Simulation summary

When the reaction Hf* + 4 F* + 2 CH3CN(g) → Hf vacancy + HfF4(CH3CN)2(g) at a top Hf atom (originally bonded to 6 F; already out on the surface, 6.3 Å from its lattice site) on fluorinated monoclinic HfO2(-111), with 18.3 F per nm² (in a rebuilt form of the surface, 1.31 nm² cell) is calculated with rev-vdW-DF2//r²SCAN+rVV10 (remark: not checked against measurements; the surface has many rebuilt forms, and lower ones may exist; the surface is metastable, as it has a lower form), the overall reaction energy per atom removed is 0.84 eV.
When the reaction Al* + 3 F* + SiI4(g) → Al vacancy + AlF2I(g) + SiFI3(g) at a top Al atom (originally bonded to 5 F) on alpha-AlF3(11-20) (lateral cell area of 1.39 nm²) is calculated with RPBE//r²SCAN+rVV10 (remark: r2SCAN+rVV10 missed its lab check on which materials etch), the overall reaction energy per atom removed is 2.03 eV.